Computed values

| formula | theory | remark | result |
|---|---|---|---|
| reaction MoHCp2* → MoCp2* + H* on Mo(321) | harmonic transition-state theory on r2SCAN+rVV10//rev-vdW-DF2 | the same calculation in rev-vdW-DF2 missed its lab check on barriers | base-10 logarithm of the forward reaction rate constant in s⁻¹ at 200 °C 12.5; base-10 logarithm of the forward reaction rate constant in s⁻¹ at 300 °C 12.5; base-10 logarithm of the forward reaction rate constant in s⁻¹ at 400 °C 12.6; log10 of the backward rate constant in site⁻¹ s⁻¹ at 300 °C and unit coverages 9.4 |
| reaction Ta(CH₃)₃Cl₂* + AlCl₃* → Ta(CH₃)₃Cl* + AlCl₄* on the Al-terminated Al₃Ta(110) surface | harmonic transition-state theory on rev-vdW-DF2 | this method missed its lab check on barriers; an adsorbed state has a lower form, perhaps behind a barrier; the barrier may be too low, as DFT didn't follow the whole path | 200 °C forward rate constant per site at unit coverages, log10(k/s⁻¹) 6.2; 300 °C forward rate constant per site at unit coverages, log10(k/s⁻¹) 7.1; 400 °C forward rate constant per site at unit coverages, log10(k/s⁻¹) 7.7 |
| the reaction CH3CH2CH2* → CH3CH2CH* + H* on Co(0001) | harmonic transition-state theory on r2SCAN+rVV10//rev-vdW-DF2 | the same calculation in rev-vdW-DF2 missed its lab check on barriers | base-10 logarithm of the forward reaction rate constant in s⁻¹ at 200 °C 7.1; base-10 logarithm of the forward reaction rate constant in s⁻¹ at 300 °C 8.2; base-10 logarithm of the forward reaction rate constant in s⁻¹ at 400 °C 9.0; log10 of the backward rate constant in site⁻¹ s⁻¹ at 300 °C and unit coverages 7.9 |
| dissociation of adsorbed CH₂C(C)O into adsorbed CHC(C)O and H on Rh(211) | harmonic transition-state theory on optB88-vdW//rev-vdW-DF2 | the same calculation in rev-vdW-DF2 missed its lab check on barriers | base-10 logarithm of the forward reaction rate constant in s⁻¹ at 200 °C 6.3; base-10 logarithm of the forward reaction rate constant in s⁻¹ at 300 °C 7.7; base-10 logarithm of the forward reaction rate constant in s⁻¹ at 400 °C 8.6; log10 of the backward rate constant in site⁻¹ s⁻¹ at 300 °C and unit coverages 6.9 |
| dissociation of SiHN(C(CH₃)(NCH₃))(CH₃)* into SiN(C(CH₃)(NCH₃))(CH₃)* and H* on Ir(111) | harmonic transition-state theory on RPBE//rev-vdW-DF2 | - | base-10 logarithm of the forward reaction rate constant in s⁻¹ at 200 °C 1.6; base-10 logarithm of the forward reaction rate constant in s⁻¹ at 300 °C 3.5; base-10 logarithm of the forward reaction rate constant in s⁻¹ at 400 °C 4.8; log10 of the backward rate constant in site⁻¹ s⁻¹ at 300 °C and unit coverages 0.3 |
| the reaction Ti(NH3)I4* → TiI4* + NH3* on N/Ti-terminated TiN(100) | harmonic transition-state theory on r2SCAN+rVV10//rev-vdW-DF2 | the same calculation in rev-vdW-DF2 missed its lab check on barriers; no saddle, and the path may rise further | base-10 logarithm of the forward reaction rate constant in s⁻¹ at 200 °C -5.8; base-10 logarithm of the forward reaction rate constant in s⁻¹ at 300 °C -2.2; base-10 logarithm of the forward reaction rate constant in s⁻¹ at 400 °C 0.4 |
| surface reaction AlClI₃_ads → AlI₃_ads + Cl_ads on NiAl(110), Al/Ni termination | harmonic transition-state theory on RPBE//rev-vdW-DF2 | an adsorbate has partly split; no saddle was found on the path | base-10 logarithm of the forward reaction rate constant in s⁻¹ at 200 °C 5.5; base-10 logarithm of the forward reaction rate constant in s⁻¹ at 300 °C 6.9; base-10 logarithm of the forward reaction rate constant in s⁻¹ at 400 °C 8.0 |
| dissociation of adsorbed RuCl₄ into adsorbed RuCl₃ and Cl on Ru(0001) | harmonic transition-state theory on RPBE//rev-vdW-DF2 | it probably has a faster way to split; further bonds break past the saddle | base-10 logarithm of the forward reaction rate constant in s⁻¹ at 200 °C 10.2; base-10 logarithm of the forward reaction rate constant in s⁻¹ at 300 °C 10.7; base-10 logarithm of the forward reaction rate constant in s⁻¹ at 400 °C 11.1; log10 of the backward rate constant in site⁻¹ s⁻¹ at 300 °C and unit coverages 8.5; log10 of the reaction probability per gas-surface collision at 300 °C 0.0 |